Computed values

| crystal | case | functional | remark | mean bulk-based ionization potential (IP) of the top and bottom surfaces [eV] |
|---|---|---|---|---|
| isolated slab with 6 metal-atom layers built from bulk P21/c HfO2 in the (001) orientation | biaxially strained by -1.5%, no adsorbates | one-shot HSE06 on r²SCAN+rVV10 orbitals and geometries | this method missed its lab check; the k-mesh can miss a band edge | 8.65 |